r2SCAN run on SiO2 (P41212), at 4 GPa (remark: doubtful) finished: relative enthalpy ΔH vs. the P63/mmc polymorph = -101.6 meV per atom
LDA run on zinc-blende GaN, under 1.5 GPa finished: relative enthalpy ΔH vs. the P63/mmc polymorph = -487.9 meV per atom
r2SCAN+rVV10 run on CoSe (Fm-3m), under 3 GPa (remark: doubtful: it includes the strain energy of another functional's geometry) finished: relative enthalpy ΔH vs. the P63/mmc polymorph = 212.9 meV per atom
GFN1-xTB (tight binding) run on NiAs-type AlP, at 2 GPa, starting from the NiAs-type structure finished: relative enthalpy ΔH vs. the P63/mmc polymorph = -261.6 meV per atom